Simulation summary

At the DFT (r2SCAN) level, L12 MgAg<sub>3</sub> shows a total magnetic moment per atom of 0.00 Bohr magnetons per atom.

According to DFT (r2SCAN), Ca3Pt2Ga2 in Pbcm has a total magnetic moment per atom of 0.00 Bohr magnetons per atom.

At the DFT (r2SCAN) level, AlSnF5 in P21/c shows a total magnetic moment per atom of 0.00 Bohr magnetons per atom.

According to DFT (PBEsol), Cs3AgAl4O8 in P-1 has a total magnetic moment per atom of 0.00 Bohr magnetons per atom.

According to r²SCAN+rVV10, Ge<sub>2</sub>TeO<sub>6</sub> in P-31m, No. 162 has a total magnetic moment per atom of 0.00 Bohr magnetons per atom.

According to DFT (r2SCAN), Sc<sub>2</sub>PdSi<sub>3</sub> in Pmmn, No. 59 has a total magnetic moment per atom of 0.00 Bohr magnetons per atom.

According to DFT (r2SCAN), WReB<sub>4</sub> in Pmm2, No. 25 has a total magnetic moment per atom of 0.00 Bohr magnetons per atom.

At the DFT (r2SCAN) level, Mn<sub>3</sub>Co<sub>3</sub>GeSiP in P-6, No. 174 shows a total magnetic moment per atom of 1.29 Bohr magnetons per atom.

At the r²SCAN+rVV10 level, ordered CuSe<sub>0.75</sub>S<sub>0.25</sub> in P6<sub>3</sub>/mmc, No. 194 shows a total magnetic moment per atom of 0.00 Bohr magnetons per atom.

At the DFT (r2SCAN) level, ScRh<sub>2</sub>In in P6<sub>3</sub>/mmc, No. 194 shows a total magnetic moment per atom of 0.00 Bohr magnetons per atom.

According to DFT (r2SCAN), Hf3Ag in Pm-3m (remark: the magnetic order is undecided) has a total magnetic moment per atom of 0.00 Bohr magnetons per atom.

According to r²SCAN+U, Zn<sub>3</sub>MnO<sub>4</sub> in P3m1, No. 156 has a total magnetic moment per atom of 0.00 Bohr magnetons per atom.

At the DFT (r2SCAN) level, GaSi<sub>2</sub>As in R3m, No. 160 shows a total magnetic moment per atom of 0.00 Bohr magnetons per atom.

According to r²SCAN+rVV10, InSb<sub>2</sub>SeS<sub>3</sub>Cl in P2/m, No. 10 has a total magnetic moment per atom of 0.00 Bohr magnetons per atom.

At the r²SCAN+rVV10 level, LaCd<sub>2</sub>ZnP<sub>3</sub> in Cmcm, No. 63 shows a total magnetic moment per atom of 0.00 Bohr magnetons per atom.

According to r²SCAN0, Ba<sub>2</sub>Hg(BO<sub>3</sub>)<sub>2</sub> in Pnnm, No. 58 has a total magnetic moment per atom of 0.00 Bohr magnetons per atom.

At the r²SCAN+rVV10 level, SrPbIn<sub>4</sub>I<sub>8</sub> in I-4, No. 82 shows a total magnetic moment per atom of 0.00 Bohr magnetons per atom.

At the DFT (r2SCAN) level, Cu<sub>2</sub>HgSiSe<sub>2</sub>S<sub>2</sub> in C2, No. 5 shows a total magnetic moment per atom of 0.00 Bohr magnetons per atom.

At the r²SCAN+rVV10 level, CsPrMgS<sub>3</sub> in Cmcm, No. 63 (remark: 4f moments left out) shows a total magnetic moment per atom of 0.00 Bohr magnetons per atom.

According to hybrid DFT (HSE06), PtSe<sub>2</sub> (platinum(IV) selenide) in Fd-3m, No. 227 has a total magnetic moment per atom of 0.00 Bohr magnetons per atom.

According to DFT (r2SCAN), Mo<sub>2</sub>C (molybdenum hemicarbide) in Pn-3m, No. 224 has a total magnetic moment per atom of 0.00 Bohr magnetons per atom.

According to LAK, K4BeP14 in P1 has a total magnetic moment per atom of 0.00 Bohr magnetons per atom.

At the DFT (r2SCAN) level, HfGeO<sub>4</sub> (hafnium germanate) in Cmmm, No. 65 shows a total magnetic moment per atom of 0.00 Bohr magnetons per atom.

At the DFT (r2SCAN) level, Ba<sub>2</sub>MgSb<sub>2</sub>O<sub>8</sub> in C2/m, No. 12 shows a total magnetic moment per atom of 0.00 Bohr magnetons per atom.

At the DFT (r2SCAN) level, BiMoN<sub>3</sub> in R3c, No. 161 shows a total magnetic moment per atom of 0.00 Bohr magnetons per atom.

According to DFT (r2SCAN), Be<sub>6</sub>B in R-3, No. 148 has a total magnetic moment per atom of 0.00 Bohr magnetons per atom.

According to r²SCAN+rVV10, Ba6Sr2Pd in Fm-3m (remark: the magnetic order is undecided) has a total magnetic moment per atom of 0.07 Bohr magnetons per atom.

At the hybrid DFT (HSE06) level, Zr<sub>2</sub>TiO<sub>6</sub> in P4<sub>2</sub>/mnm, No. 136 shows a total magnetic moment per atom of 0.00 Bohr magnetons per atom.

At the DFT (PBEsol) level, Cs<sub>3</sub>Ag<sub>2</sub> in C2/m, No. 12 shows a total magnetic moment per atom of 0.00 Bohr magnetons per atom.

At the r²SCAN+rVV10 level, α-HgI2 in P42/nmc shows a total magnetic moment per atom of 0.00 Bohr magnetons per atom.

At the DFT (r2SCAN) level, Ru<sub>4</sub>ZnSi<sub>3</sub> in P4/nbm, No. 125 shows a total magnetic moment per atom of 0.00 Bohr magnetons per atom.

Experimentally, NiMnO3 (R-3) has a saturation moment per atom of 0.088 μB (298 K, room temperature, not ground state). At the r²SCAN+U level, ilmenite-type NiMnO<sub>3</sub> shows a total magnetic moment per atom of 0.20 Bohr magnetons per atom.